Calculated properties

- monoclinic ZrO2 in P21/c, La on Zr's site, charge 0, spin 1/2, about C1 symmetry, nucleus: Zr with 7 O at 2.03 to 2.33 Å, 3.93 Å from the atom with the most spin: r²SCAN on HSE06 geometries (remark: a lower, rearranged state exists; the isotropic part is numerically unsure by about 3 MHz; the isotropic part lacks core polarization; in a test radical the isotropic part was over 25% off the all-electron value) isotropic ⁹¹Zr hyperfine coupling a -4.37 MHz
- monoclinic ordered Hf$_{0.5}$Zr$_{0.5}$O$_{2}$ in Pc, titanium substitutional on hafnium, polar orthorhombic phase, Hf and Zr in alternate (001) planes, charge +1, spin 1/2, about C1 symmetry, nucleus: Zr with 7 O at 2.03 to 2.29 Å, 2.29 Å from the atom with the most spin: HSE06 (remark: hardly checked against measurements for such a metal; a lower, rearranged state exists; the isotropic part is numerically unsure by about 3 MHz; the isotropic part lacks core polarization) isotropic ⁹¹Zr hyperfine coupling a 4.19 MHz
- tetragonal ZrSiO$_{4}$ in I4$_{1}$/amd, oxygen vacancy, charge -1, spin 1/2, about Cs symmetry, nucleus: Zr with 7 O at 2.11 to 2.29 Å, 3.56 Å from the atom with the most spin: PBEsol on HSE06 geometries (remark: hardly checked against measurements for such a metal; much of the isotropic part may be the PAW potential's error; the isotropic part is numerically unsure by about 3 MHz; the orbital term is left out, and may be large; the isotropic part lacks core polarization) isotropic ⁹¹Zr hyperfine coupling a 12.5 MHz